[r2SCAN] Ti3V3C5N (space group P4/mmm): density of states within about 0.4 eV of the Fermi level = 0.455 states/eV per atom
[GFN1-xTB (tight binding)] orthorhombic W2TiMoSe8 (space group Pmm2) (remark: doubtful: it relaxed to a cell whose proportions differ from the given one's by over 8%): density of states within about 0.4 eV of the Fermi level = 0.429 states/eV per atom
[AM05] orthorhombic CuPS (space group Pnma): density of states within about 0.4 eV of the Fermi level = 0.111 states/eV per atom
[r2SCAN+D3(BJ)-ATM] orthorhombic BaMgAl2Ga (space group F222): density of states within about 0.4 eV of the Fermi level = 0.342 states/eV per atom, energy of mixing from BaMgGa3 and BaMgAl3 in the I-4m2 structure = 33.40 meV/atom
[rSCAN] BaSrPt2Ga2Sn4 (space group Amm2): density of states within about 0.4 eV of the Fermi level = 0.336 states/eV per atom
[optB88-vdW] tetragonal Nb4Ni4SiGe3 (space group I4mm), uniaxial strain ε = -0.75% along [110]: density of states within about 0.4 eV of the Fermi level = 0.720 states/eV per atom
[rSCAN] trigonal MoSi5C6 (space group P3m1): density of states within about 0.4 eV of the Fermi level = 0.170 states/eV per atom
[LDA] monoclinic Au4MnCu (space group P2/m): density of states within about 0.4 eV of the Fermi level = 0.422 states/eV per atom, spin polarisation near the Fermi level = -28.54 %, largest spin moment on one atom = 3.723 μB
[PBEsol] Heusler HfPd2Al: density of states within about 0.4 eV of the Fermi level = 0.549 states/eV per atom
[AM05] Ti5MoN6 (space group P-3m1): density of states within about 0.4 eV of the Fermi level = 0.470 states/eV per atom
[r2SCAN] Cd3In3Bi3SeS2 (space group Cm): density of states within about 0.4 eV of the Fermi level = 0.076 states/eV per atom
[HISS+SOC] trigonal TaNbVN3 (space group P3): density of states within about 0.4 eV of the Fermi level = 0.141 states/eV per atom
[PBEsol] Fe2CoGe (space group C2/m) (remark: doubtful: it relaxed to a cell whose proportions differ from the given one's by over 8%): density of states within about 0.4 eV of the Fermi level = 0.975 states/eV per atom, spin polarisation near the Fermi level = -48.83 %, largest spin moment on one atom = 2.241 μB
[OFR2] rhombohedral Hf3Al4B2 (space group R32): density of states within about 0.4 eV of the Fermi level = 0.155 states/eV per atom
[LDA] orthorhombic W10CuAg (space group Immm): density of states within about 0.4 eV of the Fermi level = 0.866 states/eV per atom
[PBEsol] monoclinic Au6P3Te2Se (space group Cm): density of states within about 0.4 eV of the Fermi level = 0.401 states/eV per atom
[r2SCAN] monoclinic La3PSeS (space group C2): density of states within about 0.4 eV of the Fermi level = 0.458 states/eV per atom, highest zone-centre vibration of the computed cell = 268.9 cm⁻¹, energy of mixing from La3PSe2 and La3PS2 in the Immm structure = 4.913 meV/atom
[LDA] monoclinic InGa3As2N2 (space group Pm): density of states within about 0.4 eV of the Fermi level = 0.107 states/eV per atom
[PBEsol] SrCuBr4 (space group I4/mcm): density of states within about 0.4 eV of the Fermi level = 0.362 states/eV per atom, spin polarisation near the Fermi level = -2.31 %, largest spin moment on one atom = 0.211 μB
[HSE06] LaNiPdAs2 (space group F222): density of states within about 0.4 eV of the Fermi level = 0.270 states/eV per atom, highest zone-centre vibration of the computed cell = 230.8 cm⁻¹, energy of mixing from LaNi2As2 and LaPd2As2 in the I4/mmm structure = 41.14 meV/atom
[HSE06] TaNbCo4Al6 (space group I4/mmm), on the lattice of TaNbRh4Al6: density of states within about 0.4 eV of the Fermi level = 0.395 states/eV per atom, spin polarisation near the Fermi level = -32.38 %, largest spin moment on one atom = 1.264 μB
[vdW-DF3-opt2] orthorhombic Sc3GaSi2 (space group Immm): density of states within about 0.4 eV of the Fermi level = 0.548 states/eV per atom
[WC] orthorhombic MgLaPdSi2 (space group F222): density of states within about 0.4 eV of the Fermi level = 0.275 states/eV per atom
[rSCAN] Ba2Ga3Si (space group P6/mmm), -1% biaxial strain in the (11-20) plane: density of states within about 0.4 eV of the Fermi level = 0.435 states/eV per atom